When orthorhombic NiZn7Pt (space group Fmm2, no. 42) (with the lattice vectors of PtZn7Ag) is calculated with HSE06, the DOS within ~0.2 eV of EF is 0.271 states/eV per atom.

We ran r2SCAN on tetragonal InCo6Sb (space group P4/mmm, no. 123) (remark: doubtful) and found that its DOS within ~0.2 eV of EF is 0.653 states/eV per atom and its spin polarization near the Fermi level is -47.92 %.

We ran r2SCAN on A15 AuV3 (+2% [110] uniaxial strain, lateral dimensions fixed) and found that its DOS within ~0.2 eV of EF is 1.605 states/eV per atom and its uniaxial stress (tension positive) is 5.842 GPa.

We ran r2SCAN on orthorhombic PdPt4Fe5 (space group Pmmm, no. 47) (P = 12 GPa) and found that its DOS within ~0.2 eV of EF is 0.542 states/eV per atom, its spin polarization near the Fermi level is -51.81 % and its maximum local spin moment is 3.280 Bohr magnetons.

We ran LDA on Ga4BN4As (space group R3m) (at 1 GPa) and found that its DOS within ~0.2 eV of EF is 0.120 states/eV per atom.

When orthorhombic Pb3C (space group Cmme, no. 67) is calculated with r2SCAN+SOC, the DOS within ~0.2 eV of EF is 0.380 states/eV per atom.

When orthorhombic PtV2Ta6 (space group Immm, no. 71) is calculated with HSE06, the DOS within ~0.2 eV of EF is 0.633 states/eV per atom.

When tetragonal Pt2Hf (space group I4/mmm, no. 139) is calculated with LAK, the DOS within ~0.2 eV of EF is 0.447 states/eV per atom and the Fermi velocity averaged over the Fermi surface is 4.780 10⁵ m/s.

We ran r2SCAN on tetragonal SnNi2La2SiAs2 (space group P4mm, no. 99) and found that its DOS within ~0.2 eV of EF is 0.568 states/eV per atom, its Voigt–Reuss–Hill shear modulus is 30.51 GPa, its Young's modulus (Voigt–Reuss–Hill average) is 80.72 GPa, its elastic stiffness constant C11 is 138.8 GPa, its elastic stiffness constant C12 is 56.70 GPa and its elastic stiffness constant C13 is 47.26 GPa.

We ran LDA on cubic InMn4Zr (space group F-43m, no. 216) (up-up-down-down antiferromagnetic order) (remark: doubtful) and found that its DOS within ~0.2 eV of EF is 1.546 states/eV per atom, its maximum local spin moment is 0.000 Bohr magnetons and its E − E(FM start) is -0.017 meV per Mn atom.

When orthorhombic BiSn3InCu3 (space group Pmm2, no. 25) is calculated with mBEEF (remark: doubtful: the k-mesh, or the interpolation on it, may be too coarse), the DOS within ~0.2 eV of EF is 0.344 states/eV per atom.

We ran PBEsol on monoclinic W2TaHfC4 (space group C2/m, no. 12) and found that its DOS within ~0.2 eV of EF is 0.230 states/eV per atom.

We ran r2SCAN on W2Mo2CrN5 (space group P3m1) and found that its DOS within ~0.2 eV of EF is 0.650 states/eV per atom.

When hexagonal CuPtBa2Sb2 (space group P-6m2, no. 187) is calculated with MN12-SX, the DOS within ~0.2 eV of EF is 0.286 states/eV per atom.

When Ga3BP2Sb2 (space group Cm) is calculated with WC, the DOS within ~0.2 eV of EF is 0.046 states/eV per atom.

We ran PBEsol on orthorhombic Bi2La (space group Cmmm, no. 65) and found that its DOS within ~0.2 eV of EF is 0.525 states/eV per atom and its ΔE relative to Cmcm is 8.26 meV per atom.

When trigonal V2Ta3CN4 (space group P3m1, no. 156) is calculated with PBEsol, the DOS within ~0.2 eV of EF is 0.357 states/eV per atom, the Voigt–Reuss–Hill shear modulus is 228.2 GPa, the Young's modulus (Voigt–Reuss–Hill average) is 559.3 GPa, the elastic stiffness constant C11 is 614.4 GPa, the elastic stiffness constant C12 is 208.2 GPa and the elastic stiffness constant C13 is 142.6 GPa.

When cubic Pb3GeO (space group Pm-3m, no. 221) is calculated with LDA (remark: doubtful), the DOS within ~0.2 eV of EF is 0.230 states/eV per atom.

We ran PBEsol on SrCd2Pt (space group Cmcm) and found that its DOS within ~0.2 eV of EF is 0.474 states/eV per atom, its Voigt–Reuss–Hill shear modulus is 24.35 GPa, its Young's modulus (Voigt–Reuss–Hill average) is 64.14 GPa, its Poisson's ratio (Hill) is 0.317, its polycrystalline longitudinal elastic wave velocity vl is 3.163 km s⁻¹ and its polycrystalline transverse sound velocity is 1.637 km s⁻¹.

We ran LDA on TiSnPtTe6 (space group Cm) (-2.4% biaxial strain in the (010) plane) and found that its DOS within ~0.2 eV of EF is 0.318 states/eV per atom.

When FePdCu2 (space group I-4m2) is calculated with HSEsol, the DOS within ~0.2 eV of EF is 0.266 states/eV per atom, the spin polarization near the Fermi level is -23.91 % and the maximum local spin moment is 3.397 Bohr magnetons.

When rhombohedral Al2V5C3 (space group R-3m, no. 166) (+4.5% [1-100]/[11-20] shear strain) is calculated with HSE06, the DOS within ~0.2 eV of EF is 0.364 states/eV per atom, the energy relative to the unstrained structure is 10.77 meV per atom and the shear stress is 6.832 GPa.

We ran r2SCAN on cubic Al3Fe5 (space group Im-3m, no. 229) (+2% equibiaxial strain in (001), other strain components zero) and found that its DOS within ~0.2 eV of EF is 0.668 states/eV per atom, its spin polarization near the Fermi level is -49.63 % and its maximum local spin moment is 2.839 Bohr magnetons.

We ran LDA+SOC on hexagonal tungsten digermanide (space group P6222, no. 180) and found that its DOS within ~0.2 eV of EF is 0.328 states/eV per atom.

When orthorhombic GaAlPd2Mg6 (space group Pmm2, no. 25) (uniaxial [010] strain of +1%) is calculated with vdW-DF-cx, the DOS within ~0.2 eV of EF is 0.364 states/eV per atom.

We ran HSE06 on monoclinic VTiS3Se (space group Pm, no. 6) and found that its DOS within ~0.2 eV of EF is 0.188 states/eV per atom, its spin polarization near the Fermi level is 54.82 % and its maximum local spin moment is 1.412 Bohr magnetons.

We ran TM on tetragonal Au8Ta (space group I4/mmm, no. 139) and found that its DOS within ~0.2 eV of EF is 0.398 states/eV per atom.

When monoclinic Al5Cu3NiPt (space group Cm, no. 8) is calculated with r2SCAN, the DOS within ~0.2 eV of EF is 0.275 states/eV per atom.

We ran r2SCAN-L on Ta4FeIr3 (space group I4/mmm) (on the lattice of Hf4FeIr3) and found that its DOS within ~0.2 eV of EF is 0.920 states/eV per atom, its spin polarization near the Fermi level is 2.47 % and its maximum local spin moment is 2.042 Bohr magnetons.

We ran AM05 on EuGe2-type barium disilicide (uniaxial [11-20] strain of -0.8%) and found that its DOS within ~0.2 eV of EF is 0.333 states/eV per atom and its Fermi velocity averaged over the Fermi surface is 5.727 10⁵ m/s.

When RhRu7 (space group Fm-3m) (on the lattice of RhCo7) is calculated with BEEF-vdW, the DOS within ~0.2 eV of EF is 0.811 states/eV per atom.

When tetragonal Al5Rh4Ti (space group P4/mmm, no. 123) ((001) plane strained biaxially by -2.25%) is calculated with r2SCAN, the DOS within ~0.2 eV of EF is 0.286 states/eV per atom, the energy relative to the unstrained structure is 11.64 meV per atom and the average in-plane stress (tensile positive) is -6.058 GPa.